Calculated properties

Q: What does DFT-r2SCAN give for PrPdSn in #62?
A: The formation energy per atom is -0.95 eV/atom.

Task: estimate the r2SCAN+rVV10 result for C7H6ClNO3S in #14.
Answer: formation energy per atom -0.14 eV/atom

Q: What does DFT-r2SCAN give for Ca8Rh2Pd in #8?
A: The formation energy per atom is -0.30 eV/atom.

Task: estimate the r2SCAN+U result for PbBi2NiO6 in #146.
Answer: formation energy per atom -1.21 eV/atom

Q: What does r2SCAN+rVV10 give for ordered W0.25Mo0.75Te0.5Se1.5 in #187?
A: The formation energy per atom is -0.58 eV/atom.

Task: estimate the DFT-r2SCAN result for Ni7Ge4 in #44.
Answer: formation energy per atom -0.24 eV/atom

Q: What does DFT-r2SCAN give for GdY2Pd3In3 in #38?
A: The formation energy per atom is -0.89 eV/atom.

Q: What does DFT-r2SCAN give for Hf6Ir7Al16 in #225?
A: The formation energy per atom is -0.90 eV/atom.

Task: estimate the DFT-r2SCAN result for Y2Ir5InB2 in P4/mbm.
Answer: formation energy per atom -0.76 eV/atom

Q: What does DFT-r2SCAN give for PdPtAu2 in #123?
A: The formation energy per atom is -0.01 eV/atom.

Task: estimate the r2SCAN+rVV10 result for C17H12ClNO2 in #2.
Answer: formation energy per atom -0.13 eV/atom

Q: What does DFT-r2SCAN give for LiSc2Ir in #225?
A: The formation energy per atom is -0.70 eV/atom.